Calculated properties

crystal	symmetry	system	functional	remark	result
intermetallic Ag2CoSn	P6_3/mmc	lattice fixed to that of Mg2CoSn	HSE06	doubtful: the run may have ended in a false, metastable or unconverged electronic or spin state	net spin moment 0.46 Bohr magnetons per atom
intermetallic PdNiAgIn2	P3m1	-	HSE06	-	compression modulus 103 GPa
TaNi5	C2/m	-	r2SCAN	-	lowest zone-center optical phonon frequency (negative if imaginary) 146.8 cm⁻¹
tin germanide SnGe3	R3m	-	PBEsol	-	density of states within about 0.2 eV of the Fermi energy 0.066 states/eV per atom
Hg5SSe3Te	Imm2	-	r2SCAN	-	cell volume per atom 30.0 Å³ per atom
CsBiSTe	R3m	-	LDA	doubtful	m_h* (harmonic average over directions) 0.571 m_e
intermetallic TiPd2Cu	I4/mmm	-	vdW-DF3-opt2	-	density of states within about 0.2 eV of the Fermi energy 0.485 states/eV per atom; avg. Fermi velocity v_F 4.056 10⁵ m/s
CdZn4Se3Te2	Imm2	-	Stillinger-Weber (force field)	-	arithmetic mean of the Voigt and Reuss shear moduli 28.80 GPa; aggregate Young's modulus Y (VRH) 75.50 GPa; VRH Poisson's ratio 0.311; polycrystalline longitudinal sound velocity 4.350 km/s; transverse sound velocity v_t of the polycrystalline aggregate 2.280 km/s; Θ_D (elastic) 256.4 K